DFT results

compound	space group	method	result
CaLaCuTe2Se	Cmcm, orthorhombic	r²SCAN+rVV10	bulk modulus B 48 GPa
CsRaTaS4	P21/m	r²SCAN+rVV10	distance to the convex hull 1 meV per atom; cohesive energy E_c 5.01 eV/atom; crystal density 4.86 g cm⁻³; formation energy E_f calculated with spin–orbit coupling (SOC) -1.706 eV/atom
C4H4ClN3	P21/c, monoclinic	r²SCAN+rVV10	average C Bader charge 0.45 e; average H Bader charge 0.30 e; average N Bader charge -0.92 e; average Cl Bader charge -0.24 e
CoNiAs2	P-3m1	r2SCAN meta-GGA	net magnetization 0.00 μB/atom